Simulation summary

crystal & symmetry & method & isochoric specific heat at 298 K [J/(g K)] \\
\hline
Mg4B6O12Se & I-43m & r²SCAN & 0.740 \\
La(SeO3)F & P-1 & r²SCAN & 0.426 \\
SrSnB2S6 & R-3 & r²SCAN & 0.484 \\
Lu3(SeO3)4F & P63 & r²SCAN & 0.365 \\
PrSF & P4/nmm & r²SCAN & 0.355 \\
BaMgF4 & Cmc21 & r²SCAN & 0.545 \\
Li2WO4(IV) & - & r²SCAN & 0.487 \\
La2O2(CN2) & P-3m1 & r²SCAN & 0.379 \\
MgZn2Te3 & Cc & r²SCAN+rVV10 & 0.266 \\
Ba6TeSe3S2 & C2/m & r²SCAN+rVV10 & 0.233 \\
Y5AgSe8 & F-43m & r²SCAN+rVV10 & 0.283 \\
Sr2V3O9 & Cc & r²SCAN+U & 0.554 \\
AgMnO2 & C2/m & r²SCAN+U & 0.409 \\
SrLaON & Pmma & r²SCAN & 0.344 \\
Na6MnO4 & P63mc & r²SCAN+U & 0.940 \\
Fe3B7O14 & Cc & r²SCAN+U & 0.678 \\
C4H2N3O4Rb & P21/c & r²SCAN+rVV10 & 0.695 \\
SbOF3 & P-1 & r²SCAN+rVV10 & 0.496 \\
Bi2(SO4)3 & C2/c & r²SCAN & 0.396 \\
BaPH & R3m & r²SCAN & 0.348 \\
CaF2 & P42/mnm & r²SCAN & 0.839 \\
BaMn(SeO4)2 & R-3 & r²SCAN+U & 0.469 \\
FeTi2O2(PO4)2 & P21/c & r²SCAN+U & 0.668 \\
CuSO4 & C2/c & r²SCAN & 0.605 \\
cubic LiI & - & r²SCAN+rVV10 & 0.358 \\
melilite-type Ho2Be2SiO7 & - & r²SCAN & 0.398 \\
AgZn2WO6 & P1 & r²SCAN & 0.378 \\
TbMoO4Cl & C2/m & r²SCAN & 0.388 \\
InAlSe3 & Cmc21 & r²SCAN+rVV10 & 0.307 \\
ZnC6H2O4N2·2H2O & P-1 & r²SCAN+rVV10 & 0.896 \\
BaCaCuO3 & C2/m & r²SCAN & 0.444 \\
MgWO4 & P2/c & r²SCAN & 0.395 \\